Calculated properties

1. Ti2Pt8Ge (space group Immm): r2SCAN formation energy -0.71 eV/atom
2. Cu2VO3(PO4) (space group #8): r2SCAN+U formation energy -1.85 eV/atom
3. C12H6F2N2O4Zn (space group #43): r2SCAN+rVV10 formation energy -0.48 eV/atom
4. Sc5Ga5Al2 (space group #12): r2SCAN formation energy -0.59 eV/atom
5. C8H12Cd2O11 (space group #2): r2SCAN+rVV10 formation energy -0.89 eV/atom
6. Rb3CmAt6 (space group #5): r2SCAN+rVV10 formation energy -1.37 eV/atom
7. Ti6CoIr5 (space group Cmmm): r2SCAN formation energy -0.85 eV/atom
8. HoI2Cl (space group #12): r2SCAN+rVV10 formation energy -1.95 eV/atom
9. PbCuHgO4 (space group Imma): r2SCAN formation energy -0.70 eV/atom
10. Ba2HgBiP (space group #11): r2SCAN+rVV10 formation energy -0.98 eV/atom
11. BiCuW2O8 (space group #2): r2SCAN formation energy -1.89 eV/atom
12. Ba2YTaO6 (space group I4/m): r2SCAN formation energy -3.48 eV/atom